CuPdBa₃ [P2₁/m, #11] | r2SCAN meta-GGA | intraband plasma frequency 2.01 eV | square root of the mean-square Fermi velocity 3.05 ×10⁵ m/s | ρλ 39.1 ×10⁻¹⁶ Ω m² | lowest plasma frequency ω_p 1.75 eV | ħω_p (max) 2.16 eV | ρ_0λ along the best axis 32.9 ×10⁻¹⁶ Ω m²
ordered Zr₀.₂Ti₀.₈Pd [P4/mmm, #123] | r2SCAN meta-GGA | intraband plasma frequency 4.30 eV | square root of the mean-square Fermi velocity 3.74 ×10⁵ m/s | ρλ 10.6 ×10⁻¹⁶ Ω m² | lowest plasma frequency ω_p 3.92 eV | ħω_p (max) 4.47 eV | ρ_0λ along the best axis 9.45 ×10⁻¹⁶ Ω m²
BiIn₂ [P6₃/mmc, #194] | r2SCAN+rVV10 | intraband plasma frequency 6.41 eV | square root of the mean-square Fermi velocity 10.7 ×10⁵ m/s | ρλ 13.6 ×10⁻¹⁶ Ω m² | lowest plasma frequency ω_p 6.40 eV | ħω_p (max) 6.42 eV | ρ_0λ along the best axis 13.3 ×10⁻¹⁶ Ω m²
AlW₅V₆ [Cmmm, #65] | r2SCAN meta-GGA | intraband plasma frequency 3.78 eV | square root of the mean-square Fermi velocity 2.86 ×10⁵ m/s | ρλ 11.1 ×10⁻¹⁶ Ω m² | lowest plasma frequency ω_p 3.11 eV | ħω_p (max) 4.29 eV | ρ_0λ along the best axis 9.38 ×10⁻¹⁶ Ω m²
AgY₂ [Cmcm, #63] | r2SCAN meta-GGA | intraband plasma frequency 3.25 eV | square root of the mean-square Fermi velocity 3.49 ×10⁵ m/s | ρλ 17.2 ×10⁻¹⁶ Ω m² | lowest plasma frequency ω_p 2.33 eV | ħω_p (max) 3.80 eV | ρ_0λ along the best axis 11.5 ×10⁻¹⁶ Ω m²
Ga₂Cd₃HgY₃ [P-62m, #189] | r2SCAN meta-GGA | intraband plasma frequency 2.82 eV | square root of the mean-square Fermi velocity 4.66 ×10⁵ m/s | ρλ 31.2 ×10⁻¹⁶ Ω m² | lowest plasma frequency ω_p 2.47 eV | ħω_p (max) 3.41 eV | ρ_0λ along the best axis 22.6 ×10⁻¹⁶ Ω m²
In₃AuY₃ [C2/m, #12] | r2SCAN meta-GGA | intraband plasma frequency 2.36 eV | square root of the mean-square Fermi velocity 3.54 ×10⁵ m/s | ρλ 34.3 ×10⁻¹⁶ Ω m² | lowest plasma frequency ω_p 1.79 eV | ħω_p (max) 3.11 eV | ρ_0λ along the best axis 21.9 ×10⁻¹⁶ Ω m²
Zn₂Au₂Pd [R-3m, #166] | r2SCAN meta-GGA | intraband plasma frequency 6.70 eV | square root of the mean-square Fermi velocity 11.3 ×10⁵ m/s | ρλ 13.2 ×10⁻¹⁶ Ω m² | lowest plasma frequency ω_p 5.01 eV | ħω_p (max) 7.40 eV | ρ_0λ along the best axis 11.1 ×10⁻¹⁶ Ω m²
CuPt₃Zr₂Si₄ [P-4m2, #115] | r2SCAN meta-GGA | intraband plasma frequency 3.24 eV | square root of the mean-square Fermi velocity 4.63 ×10⁵ m/s | ρλ 23.0 ×10⁻¹⁶ Ω m² | lowest plasma frequency ω_p 1.94 eV | ħω_p (max) 3.72 eV | ρ_0λ along the best axis 17.9 ×10⁻¹⁶ Ω m²
Zr3NiN [Cmcm] | r2SCAN meta-GGA | intraband plasma frequency 3.30 eV | square root of the mean-square Fermi velocity 3.82 ×10⁵ m/s | ρλ 17.7 ×10⁻¹⁶ Ω m² | lowest plasma frequency ω_p 2.76 eV | ħω_p (max) 3.66 eV | ρ_0λ along the best axis 14.8 ×10⁻¹⁶ Ω m²
ZnZr₆C₄ [Cmcm, #63] | r2SCAN meta-GGA | intraband plasma frequency 2.53 eV | square root of the mean-square Fermi velocity 3.01 ×10⁵ m/s | ρλ 25.8 ×10⁻¹⁶ Ω m² | lowest plasma frequency ω_p 1.81 eV | ħω_p (max) 3.17 eV | ρ_0λ along the best axis 17.8 ×10⁻¹⁶ Ω m²
Ca3Ga3Ge2 [Cmcm] | r2SCAN meta-GGA | intraband plasma frequency 2.96 eV | square root of the mean-square Fermi velocity 5.20 ×10⁵ m/s | ρλ 31.2 ×10⁻¹⁶ Ω m² | lowest plasma frequency ω_p 1.80 eV | ħω_p (max) 3.97 eV | ρ_0λ along the best axis 18.6 ×10⁻¹⁶ Ω m²
AgRu₄Hf₅ [P4/mmm, #123] | r2SCAN meta-GGA | intraband plasma frequency 3.68 eV | square root of the mean-square Fermi velocity 5.33 ×10⁵ m/s | ρλ 20.6 ×10⁻¹⁶ Ω m² | lowest plasma frequency ω_p 2.51 eV | ħω_p (max) 4.14 eV | ρ_0λ along the best axis 16.4 ×10⁻¹⁶ Ω m²
Zn₂AgMg₃ [Cmmm, #65] | r2SCAN meta-GGA | intraband plasma frequency 7.68 eV | square root of the mean-square Fermi velocity 12.0 ×10⁵ m/s | ρλ 10.5 ×10⁻¹⁶ Ω m² | lowest plasma frequency ω_p 7.63 eV | ħω_p (max) 7.77 eV | ρ_0λ along the best axis 10.3 ×10⁻¹⁶ Ω m²
YTiP [P4/nmm] | r2SCAN meta-GGA | intraband plasma frequency 3.42 eV | square root of the mean-square Fermi velocity 4.04 ×10⁵ m/s | ρλ 17.8 ×10⁻¹⁶ Ω m² | lowest plasma frequency ω_p 2.21 eV | ħω_p (max) 3.88 eV | ρ_0λ along the best axis 13.6 ×10⁻¹⁶ Ω m²
Al₂Au₄La₃ [C2/m, #12] | r2SCAN meta-GGA | intraband plasma frequency 3.26 eV | square root of the mean-square Fermi velocity 3.73 ×10⁵ m/s | ρλ 19.7 ×10⁻¹⁶ Ω m² | lowest plasma frequency ω_p 2.67 eV | ħω_p (max) 3.82 eV | ρ_0λ along the best axis 16.3 ×10⁻¹⁶ Ω m²